{"formula": "AuSi2Sr2", "sg": "C2/m, #12", "xc": "r2SCAN", "CIELAB lightness L*": 70, "CIELAB a*": -2, "colour coordinate b*": 0.00, "C* (CIELAB color)": 2}
{"formula": "CdCl2·2H2O", "sg": "C2/m, #12", "xc": "r2SCAN+rVV10", "effective electron mass at 29° to the ab-plane normal [m₀]": 0.35, "electron effective mass along a direction 3° from [10−1] [m₀]": 0.40, "b-axis electron effective mass [m₀]": 0.48}